Computed values

crystal, space group, theory, B0 [GPa]
ScAsS2, P1, PET-MAD-S 1.6 (machine-learned potential), 31
Mg3Zn3S2Se2Te2, P1, GGA-PBEsol, 53
Rb2PbCd2S4, C2/m, GGA-PBEsol, 28
Mg2La3ScZr2O2, Fmmm, GGA-PBEsol, 79
Ti2WPt, Fm-3m, EAM (force field), 204
LaHgSi, I41md, GGA-PBEsol, 84
ZnSnF6, Fm-3m, DFT-LDA, 107
AgBC4P3N, R3m, PET-OMAD-S (machine-learned potential), 30
TaNi6Sn, P4/mmm, HSE06 hybrid DFT, 205
ordered Na0.5K0.5CdAs, P4mm, GGA-PBEsol, 30
CsLiSe, P4/nmm, PET-OMat-S (machine-learned potential), 17
Hg2Ga2O5, R3m, GGA-PBEsol, 141
Al2Te3, Imm2, PET-OMAD-S (machine-learned potential), 26
ordered MoAs1.75P0.25, P3m1, GGA-PBEsol, 121
Ta2HfW5, Pmm2, GGA-PBEsol, 253
TaCu2Al, P4/mmm, SevenNet-l3i5 (machine-learned potential), 155
Hf3ZnCd2Ga6, C2/m, GGA-PBEsol, 109
AlGaN2, Pmn21, r2SCAN meta-GGA, 204
Au4CuSi, Cmmm, GGA-PBEsol, 163
PbRuTeO6, P312, SOGGA, 102
InGa6As7, R3m, PET-OMAD-S (machine-learned potential), 61
BaAu2SiS3Se, P1, GGA-PBEsol, 35
Al8NP7, P-4m2, PET-OMat-S (machine-learned potential), 88
Cs3KAuI2Cl, Pm, GGA-PBEsol, 11